Simulation summary

formula, case, functional, remark, stable charge across the gap of GaN [e]
Ga on Al's site near the interface of Al2O3 on GaN(0001), "0.9 Å into the amorphous Al2O3 from interface 2, the N face, (000-1), of GaN against Al2O3, at a site bonded to 1 N + 3 O", r2SCAN, one site in one model; shallow levels aren't counted, 0.00